When a neutral Ag monovacancy (V_Ag) in scheelite-type AgO4Re (48-atom simulation cell) is calculated with BLYP, the net spin magnetic moment per cell is 1 μ_B and the highest spin magnetic moment among all atomic sites is 0.108 μ_B.
When Cl substituting for S in marcasite FeS2 (Pnnm) (1 in 16) is calculated with DFT-r2SCAN, the net spin magnetic moment per cell is 1 μ_B and the highest spin magnetic moment among all atomic sites is 0.296 μ_B.